According to r2SCAN+D3(BJ), Sr₂SeI₂ (R3̄m, No. 166) has a ΔH_f of -2.27 eV/atom.
At the r2SCAN level, RbV2S2O (P4/mmm) shows a volume per atom of 18.8 Å³ per atom.
Measurements on GeO2 (amorphous) find a Young's modulus of 43 GPa and a Poisson's ratio of 0.192. Measurements on GeO2 (tetragonal, P42/mnm) find a shear modulus of 150 GPa (isotropic average). At the PET-OMat-S (machine-learned potential) level, pyrite-type germania shows a Hill-averaged shear modulus G_H of 139.5 GPa, an aggregate Young's modulus Y (VRH) of 348.4 GPa, a C11 of 414.2 GPa, a C12 of 139.5 GPa, a C44 of 141.0 GPa and a ν_VRH of 0.249.
At the PET-OMat-S (machine-learned potential) level, ordered Hf₀.₅Ti₀.₅TaSi₄ (P2, No. 3) shows a lowest ω_opt(Γ) (< 0 if imaginary) of 97.89 1/cm.
At the PET-OMAD-S (machine-learned potential) level, W₃Si₄ (I4/mmm, No. 139) shows a volume per atom of 13.7 Å³ per atom.
At the PBEsol+DMFT level, VCrCl₄I₂ (C2/m, No. 12) (remark: not the ground state) shows a highest long-lived on-site d-electron moment in the paramagnetic (PM) phase of 3.046 μ_B and a largest instantaneous d-shell magnetic moment of 3.232 μ_B.
According to OFR2, MgSc₂Ge₂ (P4/mbm, No. 127) (+2.25% shear strain between [001] and [110]) has a density of states within about 0.2 eV of the Fermi energy of 0.303 states/eV per atom.
According to LDA, anti-rutile dititanium nitride (+4.5% shear strain between [110] and [001]) has a density of states within about 0.2 eV of the Fermi energy of 0.475 states/eV per atom, a strain energy of 11.42 meV per atom and a shear stress τ of 6.891 GPa.
According to MACE-MPA-0 (machine-learned potential), La₃Ru₂NiSn₃ (P6̄2m, No. 189) (remark: without LO-TO splitting) has a maximum zone-center phonon frequency (no LO-TO splitting) of 159 1/cm.
Experiment gives unstrained Nb3Sn (A15, Pm-3n) a band gap of 0 eV (a metal, no gap). According to HISS, A15 triniobium tin (+2.4% uniaxial strain along [001]) has a calculated electronic band gap of 0.00 eV.
At the PET-MAD-S 1.6 (machine-learned potential) level, Pd4Ag2Au3 (Immm) shows a bulk modulus of 128 GPa.
At the WC level, Ni₃Sb (Pm3̄m, No. 221) shows a bulk modulus of 189 GPa.